Formula; Space group; System; Theory; Remark; m_e* [mₑ]
O6PbSn2Sr; P4/mmm, tetragonal; -; r2SCAN; -; 0.26
GeO6SnZn2; R3, rhombohedral; -; PBE; -; 0.19
AlCu2GaO4; P-3m1, trigonal; -1.6% biaxial strain in the (10-10) plane; PBE; -; 0.54
CsF2K; R-3m, rhombohedral; -; LDA; doubtful; 0.42
bismuth monobromide; C2/m, monoclinic; on the lattice of BiI; r2SCAN+D4; -; 0.25
AlGaO3; R3m, rhombohedral; -0.8% biaxial strain in the (11-20) plane; WC; -; 0.29
CdMg3O6Zn2; P3m1, trigonal; -; r2SCAN; -; 0.35
ScAl3O6; R3; -0.5% biaxial strain in the (0001) plane; LDA; -; 2.35